## NiMgSiO$_{4}$ olivine
r²SCAN+U results
E$_{f}$: -2.59 eV/atom

## AgGe2As3 (Cc)
r²SCAN results
E$_{f}$: 0.02 eV/atom

## Ni$_{9}$La$_{2}$Sb (Cmmm)
r²SCAN results
E$_{f}$: -0.30 eV/atom

## Al3BN4 (Cm)
HSE results
E$_{f}$: -1.21 eV/atom

## BiLaSe (P4/nmm)
r²SCAN results
E$_{f}$: -1.66 eV/atom

## Sc$_{2}$S$_{3}$ (scandium sesquisulfide) (Fddd)
HSE results
E$_{f}$: -2.15 eV/atom
expt.: formation enthalpy -1171.5 kJ/mol (298 K)

## ThNI (thorium nitride iodide) (P4/nmm)
r²SCAN+rVV10 results
E$_{f}$: -2.06 eV/atom

## Tm3Pt5 (Cmcm)
r²SCAN results
E$_{f}$: -1.33 eV/atom

## Ge38Sb7PI8 (R3)
HSEsol results
E$_{f}$: -0.10 eV/atom

## GaRh$_{2}$Sr$_{2}$ (C2/c)
r²SCAN+rVV10 results
E$_{f}$: -0.51 eV/atom

## inverse spinel NiFe2O4 (Imma)
r²SCAN+U results
E$_{f}$: -1.60 eV/atom
expt.: NiFe2O4 (cubic, Fd-3m): formation enthalpy -1077 kJ/mol

## AlCu$_{7}$ (Fm$\bar{3}$m)
r²SCAN results
E$_{f}$: -0.09 eV/atom